Simulation summary

When orthorhombic Ca3SrTe3S (space group No. 38) is calculated with PBEsol, the ⟨ε∞⟩ is 6.434 and the static refractive index n(0) averaged over directions is 2.537.
When tetragonal Co2RuV (space group No. 123) is calculated with HISS, the calculated Eg is 0.00 eV.
We ran PET-OMAD-S+D3(BJ) (machine-learned potential) on monoclinic CdCuAgGeSe2S2 (space group No. 5) and found that its bulk modulus B0 is 70 GPa.
When Mo3IrAgAl3 (space group P3m1) is calculated with r2SCAN, the volume per atom is 16.4 Å3/atom.
When Zn3GaAlS6 (space group R3m) is calculated with rVV10 (remark: without LO-TO splitting), the maximum zone-center phonon frequency (no LO-TO splitting) is 409 cm-1.
When orthorhombic AuPtBa2 (space group No. 38) is calculated with HSE12s, the volume per atom is 32.2 Å3/atom.
We ran r2SCAN+D3(BJ) on rhombohedral In4Se3S (space group No. 160) (under an applied pressure of 1.5 GPa) and found that its length of lattice vector a is 3.945 Å, its lattice constant c is 48.76 Å, its theoretical density is 5.519 g/cc, its average nearest-neighbor distance is 2.597 Å, its shortest bond length from S to its first coordination sphere is 2.534 Å and its maximum distance from S to its first-shell neighbors is 2.534 Å.
We ran PBEsol on trigonal AlHgTeBr (space group No. 156) and found that its polycrystalline transverse sound velocity is 1.174 km/s and its Debye temperature from elastic wave velocities is 120.7 K.
We ran WC on half-Heusler TiPtGe (space group F-43m) (-0.75% uniaxial strain along [110]) and found that its volume per atom is 17.3 Å3/atom.
When GaInO3 II is calculated with PET-OMAD-S (machine-learned potential) (remark: without LO-TO splitting), the maximum zone-center phonon frequency (no LO-TO splitting) is 643 cm-1.
We ran EAM (force field) on tetragonal AuNi2Pt3 (space group No. 123) (under an applied pressure of 10 GPa) and found that its volume per atom is 13.1 Å3/atom.
When trigonal Na3ClBr2 (space group No. 164) is calculated with PBEsol, the directionally averaged hole effective mass (harmonic mean) is 1.075 m_0, the Voigt–Reuss–Hill shear modulus is 13.20 GPa, the Hill Young's modulus EH is 33.30 GPa, the elastic modulus C11 is 39.95 GPa and the elastic modulus C12 is 13.56 GPa.
When tetragonal InCuAg (space group No. 107) (-4.5% biaxial strain parallel to (100), zero out-of-plane strain) is calculated with WC, the electronic density of states near the Fermi level (within about 0.2 eV) is 0.228 states/eV per atom, the Fermi-surface average of vF is 12.20 10⁵ m/s, the total energy per atom referenced to zero strain is 53.34 meV/atom and the average in-plane normal stress (+ tensile, − compressive) is -12.80 GPa.
We ran MS0 on Au3Cu (space group Pm-3m) and found that its calculated Eg is 0.00 eV. When Au3Cu (Pm-3m) is measured, the band gap is 0 eV (ordered L1_2, metallic, no gap).
We ran PBEsol on trigonal ZnHgS2 (space group No. 156) and found that its Debye temperature from elastic wave velocities is 226.4 K.
We ran PBEsol on CrB-type AlHf (space group No. 63) and found that its electronic density of states near the Fermi level (within about 0.2 eV) is 0.580 states/eV per atom, its Fermi-surface average of vF is 4.726 10⁵ m/s, its Voigt–Reuss–Hill shear modulus is 77.20 GPa, its Hill Young's modulus EH is 191.8 GPa, its νH is 0.242 and its polycrystalline longitudinal sound velocity is 4.959 km/s.
When cubic AlNiRuMn (space group No. 216) (uniaxially strained by +1.5% along [001]) is calculated with HSE06, the magnetic moment per atom is 1.13 Bohr magnetons per atom.
We ran PBEsol on monoclinic PbSnMo2O8 (space group No. 4) and found that its directionally averaged hole effective mass (harmonic mean) is 2.356 m_0, its maximum zone-centre phonon frequency ω_max of the modelled cell is 919.3 cm-1 and its alloy formation enthalpy from the P213 parent compounds MoSnO4 and MoPbO4 is -1.128 meV/atom.
When orthorhombic AlZnLa (space group No. 74) is calculated with r2SCAN, the length of lattice vector a is 5.630 Å, the lattice parameter b is 5.726 Å, the lattice constant c is 8.025 Å, the theoretical density is 5.938 g/cc and the average nearest-neighbor distance is 2.979 Å.
When trigonal Zr3S5Te (space group No. 156) (under an applied pressure of 6 GPa) is calculated with LDA, the volume per atom is 19.9 Å3/atom.
We ran r2SCAN on monoclinic RbK3Ge2As4 (space group No. 8) and found that its lowest zone-centre optic mode frequency (negative when imaginary) is 59.63 cm-1.
When hexagonal NaBrF2 (space group No. 194) (under an applied pressure of 16 GPa) is calculated with HSE06, the lowest zone-centre optic mode frequency (negative when imaginary) is -91.51 cm-1.
We ran GFN1-xTB (tight binding) on monoclinic GeSi3 (space group No. 10) (remark: doubtful: the gap is so narrow that the bands may be crossed or inverted) and found that its calculated direct gap Eg,dir is 0.468 eV.
When monoclinic FeVY2O2Se4 (space group No. 12) is calculated with HSE06 (remark: doubtful), the alloy formation enthalpy from the C2/m parent compounds YVOSe2 and YFeOSe2 is 23.34 meV/atom.